Simulation summary

Task: estimate the DFT-r2SCAN result for FeIr5 [#65] (-1.2% [100] uniaxial strain).
Answer: lattice constant a 3.789 angstrom, unit cell dimension b 11.49 angstrom, c-axis lattice parameter 3.830 angstrom, crystal density 20.26 g/cc, average nearest-neighbour interatomic distance 2.684 angstrom and min. Fe–1NN distance 2.691 angstrom

Q: What does r2SCAN+D3(BJ) give for Hf4S5Te3 [#6] (+0.8% [100] uniaxial strain)?
A: The lattice constant a is 6.526 angstrom, the unit cell dimension b is 3.753 angstrom, the c-axis lattice parameter is 12.78 angstrom, the crystal density is 6.675 g/cc, the average nearest-neighbour interatomic distance is 2.622 angstrom and the min. Te–1NN distance is 2.878 angstrom.

Task: estimate the DFT-r2SCAN result for IrRh2Zn [I-4m2].
Answer: lattice constant a 3.810 angstrom, c-axis lattice parameter 7.557 angstrom, crystal density 14.03 g/cc and average nearest-neighbour interatomic distance 2.683 angstrom

Q: What does DFT-r2SCAN give for Ca2MgPd2 [#71] ((001) in-plane biaxial strain of +2.4%)?
A: The lattice constant a is 4.413 angstrom, the unit cell dimension b is 6.046 angstrom, the c-axis lattice parameter is 8.709 angstrom, the crystal density is 4.534 g/cc, the average nearest-neighbour interatomic distance is 2.863 angstrom and the min. Ca–1NN distance is 3.066 angstrom.

Q: What does DFT-r2SCAN give for Ga3AlN4 [#121] (-4.5% [001] uniaxial strain)?
A: The lattice constant a is 4.546 angstrom, the c-axis lattice parameter is 8.534 angstrom, the crystal density is 5.502 g/cc, the average nearest-neighbour interatomic distance is 1.905 angstrom, the min. Al–1NN distance is 1.880 angstrom and the longest Al bond length in the first coordination shell is 1.880 angstrom.

Q: What does DFT-PBEsol give for MnFe2Co3 [P4/mmm]?
A: The lattice constant a is 2.812 angstrom, the c-axis lattice parameter is 8.445 angstrom, the crystal density is 8.542 g/cc and the average nearest-neighbour interatomic distance is 2.425 angstrom.

In experiments on Tl3AsSe3 (R3m) at ambient pressure, a = 9.8, c = 7.08 Å and the density is 7.7 g/cm³.
Q: What does DFT-HSE06 give for Tl3AsSe3 [R3m] (at 0.5 GPa)?
A: The lattice constant a is 10.05 angstrom, the c-axis lattice parameter is 7.177 angstrom, the crystal density is 7.345 g/cc, the average nearest-neighbour interatomic distance is 2.721 angstrom, the min. Tl–1NN distance is 3.162 angstrom and the longest Tl bond length in the first coordination shell is 4.012 angstrom.

Q: What does DFT-r2SCAN give for In2Ga2As3Sb [Amm2]?
A: The lattice constant a is 4.224 angstrom, the unit cell dimension b is 8.498 angstrom, the c-axis lattice parameter is 12.09 angstrom, the crystal density is 5.476 g/cc, the average nearest-neighbour interatomic distance is 2.551 angstrom and the average distance from In to its 4 nearest neighbors is 2.674 angstrom.

As measured, unstrained Cu3Al (DO_3, Fm-3m) has a = 5.84 Å.
Q: What does DFT-r2SCAN give for beta1-Cu3Al [#225] (+0.75% [111] uniaxial strain)?
A: The lattice constant a is 5.792 angstrom, the crystal density is 7.441 g/cc, the average nearest-neighbour interatomic distance is 2.503 angstrom, the min. Cu–1NN distance is 2.503 angstrom, the longest Cu bond length in the first coordination shell is 2.523 angstrom and the ⟨ε⊥⟩ is -0.137 %.

Task: estimate the DFT-r2SCAN result for CdZn2OTe2 [#44].
Answer: lattice constant a 4.043 angstrom, unit cell dimension b 4.227 angstrom, c-axis lattice parameter 16.42 angstrom, crystal density 6.088 g/cc, average nearest-neighbour interatomic distance 2.394 angstrom and average distance from O to its 4 nearest neighbors 2.209 angstrom

Task: estimate the DFT-r2SCAN result for CdHgSSe [#156].
Answer: lattice constant a 4.266 angstrom, c-axis lattice parameter 20.89 angstrom, crystal density 6.417 g/cc and average nearest-neighbour interatomic distance 2.592 angstrom

Task: estimate the DFT-HSE06 result for In2Al2NP3 [#25].
Answer: lattice constant a 3.881 angstrom, unit cell dimension b 7.662 angstrom, c-axis lattice parameter 5.348 angstrom, crystal density 4.078 g/cc, average nearest-neighbour interatomic distance 2.208 angstrom and min. P–1NN distance 2.359 angstrom

Task: estimate the DFT-PBEsol result for VPbO2 [R-3m].
Answer: lattice constant a 3.088 angstrom, c-axis lattice parameter 20.69 angstrom, crystal density 8.460 g/cc, average nearest-neighbour interatomic distance 2.140 angstrom, min. Pb–1NN distance 2.492 angstrom and longest Pb bond length in the first coordination shell 2.492 angstrom

Task: estimate the DFT-r2SCAN result for AlBAs2 [#115] ((001) in-plane biaxial strain of -0.5%).
Answer: lattice constant a 3.641 angstrom, c-axis lattice parameter 5.434 angstrom, crystal density 4.325 g/cc, average nearest-neighbour interatomic distance 2.217 angstrom, min. B–1NN distance 2.157 angstrom and longest B bond length in the first coordination shell 2.157 angstrom

Q: What does DFT-r2SCAN give for TiNb5 [#65]?
A: The lattice constant a is 4.643 angstrom, the unit cell dimension b is 13.95 angstrom, the c-axis lattice parameter is 3.305 angstrom, the crystal density is 7.947 g/cc, the average nearest-neighbour interatomic distance is 2.829 angstrom and the min. Ti–1NN distance is 2.850 angstrom.

Q: What does DFT-HSE06 give for Cs2SrCdCl6 [#225]?
A: The lattice constant a is 10.97 angstrom, the crystal density is 3.418 g/cc and the average nearest-neighbour interatomic distance is 2.906 angstrom.